Computed values

Calculations on an O atom occupying an As lattice site in InZnAsTe (No. 160) (at the allowed chemical potentials that minimize its formation energy) with r²SCAN+rVV10 with HSE06 band edges yield a formation energy with Fermi level in mid gap of 1.61 eV.
With r²SCAN+rVV10, we obtain for the (001) surface of Sr(H2PO2)2 (C2/c) (ending in HO over O) an outer atoms move out from slab middle (O) of -0.13 Å and an outer atoms move out from slab middle (H) of 0.39 Å.
With HSE, we obtain for Ge on P's site in Sr2AlGeP (P21/m) a transition level above valence band (0/-1) of 0.52 eV and a transition level below conduction band (0/-1) of 0.17 eV.
Calculations on a random solid solution of CuAlTe0.75S1.25 (No. 122) with r²SCAN+rVV10 yield a volume of 21.2 Å³ per atom.
With r²SCAN+U, we obtain for the Fe5CaO7(110) surface (No. 63) (half a plane of O termination above half a plane of Fe, half a plane of O and 2 O, from the bulk band edges) an ionization potential of 4.38 eV.
Calculations on a Li atom occupying a Sr lattice site in Ca5SrS6 (No. 12) with r²SCAN with HSE06 band edges yield a zero phonon line (electron capture at charge 0) of 2.97 eV, a relaxation energy (electron capture at charge 0) of 0.53 eV, a mean phonon energy (electron capture at charge 0) of 31 meV, a lower bound on the Huang Rhys factor (electron capture at charge 0) of 17.0, a classical barrier to nonradiative capture (electron capture at charge 0) of 2.83 eV and an emission peak if radiative (electron capture at charge 0) of 2.44 eV.
Calculations on the (31-2) face of monostrontium ruthenate (SrRuO3) (No. 12) (SrRuO3 termination above SrRuO3) with r²SCAN yield a work function of 3.17 eV. In experiments on SrRuO3 (perovskite, Pnma), the work function is 5.2 eV.
With r²SCAN, we obtain for the AlIrNiHf(100) surface (No. 216) (HfAl termination above NiIr) a work function of 3.84 eV.
Calculations on the RhAsO4(110) surface (No. 109) (2 O termination above RhAs, from the bulk band edges) with r²SCAN yield an ionization potential of 6.44 eV.
With r²SCAN+rVV10, we obtain for the (110) surface of Ba3BiO (Pm-3m) (ending in half a plane of Ba over BaBiO) a surface energy of 0.51 J/m².
With HSE, we obtain for the rhombohedral sodium azide(10-14) surface (N termination above NaN, from the bulk band edges) an electron affinity of 1.01 eV.
Calculations on the C2H7GdO8S(01-1) surface (No. 2) (H (out of HO) termination above H (out of GdC2H2O2), O, O, H, H, H, GdC2HO2 (out of GdC2H2O2), O (out of HO) and O) with r²SCAN+rVV10 yield a moment within spheres of topmost atoms (Gd) of 6.86 μB.
With r²SCAN+rVV10 with HSE06 band edges, we obtain for ordered LiBaSb0.5As0.5 (No. 187) (remark: only lower bounds) a n type limit below conduction band of -0.23 eV.
With r²SCAN, we obtain for the (211) surface of Ce5Tl3 (I4/mcm) (ending in Ce over Ce) a surface energy of 0.92 J/m².
Calculations on the ZnGdAsO(101) surface (No. 129) (Gd termination above ZnO, from the bulk band edges) with HSE yield an electron affinity of 1.47 eV.
With r²SCAN on a learned potential's paths, we obtain for Cu migration by the interstitial mechanism in CuCr4GeS8 (F-43m) (path: the easiest) a migration barrier of 0.19 eV.
With r²SCAN+rVV10, we obtain for the dilute limit of Si doping in mitrofanovite Pt3Te4 (remark: it replaces Te; with a chemical potential of -0.65 eV for the replaced atom) a heat of solution from its element of -0.41 eV.
With r²SCAN with HSE06 band edges, we obtain for a N atom occupying an O lattice site in BaTe4O9 (No. 15) (Wyckoff site 8f, x = 0.01, y = 0.5, z = 0.06, optimal growth conditions for forming this defect) (remark: further charges may be stable) a formation energy with Fermi level in mid gap of 2.59 eV.
Calculations on a Bi atom occupying a Ga lattice site in beta-gallium sesquioxide (No. 12) (4i Wyckoff site with reduced coordinates (0.34, 0, 0.19)) with r²SCAN with HSE06 band edges (remark: further charges may be stable) yield a transition level above valence band (+2/+1) of 1.81 eV, a transition level below conduction band (+2/+1) of 2.37 eV, a transition level above valence band (+1/0) of 2.11 eV and a transition level below conduction band (+1/0) of 2.07 eV.
Calculations on interstitial O in AlGaO3 (No. 155) with r²SCAN with HSE06 band edges (remark: further charges may be stable) yield a transition level above valence band (+1/0) of 1.45 eV, a transition level below conduction band (+1/0) of 4.57 eV, a transition level above valence band (0/-2) of 3.88 eV and a transition level below conduction band (0/-2) of 2.15 eV.
With r²SCAN with HSE06 band edges, we obtain for a N atom occupying a P lattice site in In2CaP2 (No. 194) a unpaired electrons (charge 0) of 0.00, a unpaired electrons (charge -1) of 1 and a unpaired electrons (charge -2) of 0.00.
With r²SCAN with HSE06 band edges, we obtain for interstitial O in CuY3O6 (No. 2) (Δμ from equilibrium with the host's decomposition products) (remark: further charges may be stable) a formation energy with Fermi level in mid gap of 0.95 eV.
Calculations on the (100) surface of Ca (Im-3m) (ending in Ca over Ca) with r²SCAN yield an outer atoms move out from slab middle (Ca) of -0.07 Å.
Calculations on a S atom occupying a P lattice site in AlSr3P3 (No. 64) (16g site at (0.16, 0.2, 0.62)) with HSE (remark: further charges may be stable) yield a transition level above valence band (+1/0) of 1.76 eV and a transition level below conduction band (+1/0) of 0.03 eV.
With r²SCAN, we obtain for a dilute Mo solute in CrB-type VB (Cmcm) (remark: it replaces V) a heat of solution at saturation of 0.00 eV and a change of volume of 2.9 Å³ per solute atom.
Calculations on the SnHgTl2Se4(100) surface (No. 121) (2 Se termination above Tl2HgSn) with r²SCAN+rVV10 yield a tensile surface stress averaged over directions of 0.2 N/m.
Calculations on Co2NiO6 (No. 12) with HSE yield a calculated layer band gap of 2.62 eV.
With r²SCAN, we obtain for interstitial Ge (Ge(i)) diffusion in hexagonal boron nitride (doubly positive) a migration barrier (within the (0 0 1) plane) of 0.54 eV.
With HSE, we obtain for the Mn3Cd2O8(001) surface (No. 12) (O termination above O and 2 Mn, from the bulk band edges) an ionization potential of 7.75 eV.
Calculations on the (110) surface of Ca2Rh3O8 (C2/m) (ending in O over O and Ca, from the bulk band edges) with r²SCAN yield an ionization potential of 5.21 eV.
With r²SCAN with HSE06 band edges, we obtain for a Sb atom occupying a Se lattice site in copper selenophosphate (Cu3PSe4) (No. 121) (at the allowed chemical potentials that minimize its formation energy) (remark: further charges may be stable) a formation energy with Fermi level in mid gap of 1.36 eV.
With r²SCAN+U, we obtain for the Ce2NCl3(011) surface (No. 72) (Ce termination above Cl) a filled surface states above valence top of 0.12 eV, an empty surface states below conduction bottom of 0.14 eV and a tensile surface stress averaged over directions of -0.1 N/m.